Task: estimate the dielectric-dependent PBE0 result for amorphous Zr0.2Hf0.8O2 on a ML MoTe2 substrate (remark: a learned potential made the glass; this method failed its lab check).
Answer: computed insulator gap 6.066 eV

Task: estimate the dielectric-dependent PBE0 result for amorphous Ca0.9Si0.1O1.1 on a GaN substrate (remark: a learned potential made the glass).
Answer: computed insulator gap 5.271 eV

Q: What does dielectric-dependent PBE0 give for amorphous NbN0.65O1.52 on a Ge substrate (remark: a learned potential made the glass; this method failed its lab check)?
A: The computed insulator gap is 3.604 eV.

Q: What does dielectric-dependent PBE0 give for amorphous Nb0.8Al0.2O2.3 on GaN (remark: a learned potential made the glass)?
A: The computed insulator gap is 5.492 eV.

Q: What does dielectric-dependent PBE0 give for amorphous Sc2O3 on a Ge substrate (remark: a learned potential made the glass; this method failed its lab check)?
A: The computed insulator gap is 5.777 eV.

Task: estimate the dielectric-dependent PBE0 result for amorphous Ta0.7Si0.3O2.35 on a ML MoS2 substrate (remark: a learned potential made the glass; this method failed its lab check).
Answer: computed insulator gap 6.186 eV

Task: estimate the dielectric-dependent PBE0 result for amorphous Al0.8Ga0.2O1.5 on monolayer MoSe2 (remark: a learned potential made the glass; this method failed its lab check).
Answer: computed insulator gap 6.601 eV

Q: What does dielectric-dependent PBE0 give for amorphous Hf0.6Ga0.4O1.8 on a GaN substrate (remark: a learned potential made the glass)?
A: The computed insulator gap is 5.774 eV.

Q: What does dielectric-dependent PBE0 give for amorphous La0.8Hf0.2O1.37N0.15 on 4H-SiC (remark: a learned potential made the glass)?
A: The computed insulator gap is 4.078 eV.

Q: What does dielectric-dependent PBE0 give for amorphous Zr0.7Al0.3O1.13N0.48 on a 4H-SiC substrate (remark: a learned potential made the glass)?
A: The computed insulator gap is 4.198 eV.

Task: estimate the dielectric-dependent PBE0 result for amorphous Zr0.4Ti0.6O2 on an InGaAs2 substrate (remark: a learned potential made the glass; this method failed its lab check).
Answer: computed insulator gap 4.968 eV

Q: What does dielectric-dependent PBE0 give for amorphous Si2Ta2O9 on a ML MoS2 substrate (remark: a learned potential made the glass; this method failed its lab check)?
A: The computed insulator gap is 6.758 eV.

Q: What does dielectric-dependent PBE0 give for amorphous Ga1O1.29N0.14 on Si (remark: a learned potential made the glass; this method failed its lab check)?
A: The computed insulator gap is 4.288 eV.

Task: estimate the dielectric-dependent PBE0 result for amorphous B0.5Sc0.5O1.29N0.14 on 4H-SiC (remark: a learned potential made the glass).
Answer: computed insulator gap 6.598 eV

Q: What does dielectric-dependent PBE0 give for amorphous Al0.6Ti0.4O1.7 on an InGaAs2 substrate (remark: a learned potential made the glass; this method failed its lab check)?
A: The computed insulator gap is 5.853 eV.

Q: What does dielectric-dependent PBE0 give for amorphous Si0.2Zr0.8O2 on a Si substrate (remark: a learned potential made the glass; this method failed its lab check)?
A: The computed insulator gap is 6.101 eV.